- Zn2Sn2Se3Te3 in No. 8, two-dimensional structure, 2L: PBE+D3(BJ) near-Fermi-level density of states (DOS, window half-width ≈ 0.2 eV) 0.346 states/eV per atom
- Sc3AlO6 in No. 146: PBE formation enthalpy -3.33 eV atom⁻¹